First-principles data

MgOsO3 [R-3c, rhombohedral] by DFT (PBE) => elastic stiffness constant C33 181.8 GPa, elastic stiffness constant C44 74.59 GPa, Γ-point frequency of the computational cell's topmost phonon branch 626.7 cm^-1, ν (Hill average) 0.359, longitudinal sound speed in the polycrystalline material 5.896 km s⁻¹, transverse acoustic velocity v_T in polycrystalline form 2.764 km s⁻¹
HfTi2N3 [P-3m1, trigonal] by DFT (PBEsol) => elastic stiffness constant C33 493.0 GPa, elastic stiffness constant C44 213.6 GPa, ν (Hill average) 0.234, longitudinal sound speed in the polycrystalline material 7.817 km s⁻¹, transverse acoustic velocity v_T in polycrystalline form 4.605 km s⁻¹, Θ_D (elastic) 704.7 K
WSn3S8 [R-3m] by DFT (PBE) => elastic stiffness constant C33 95.78 GPa, elastic stiffness constant C44 22.68 GPa, ν (Hill average) 0.245
ZrAsBr [P3m1, trigonal] by PBE+D3(BJ) => elastic stiffness constant C33 44.01 GPa, elastic stiffness constant C44 11.62 GPa, ν (Hill average) 0.224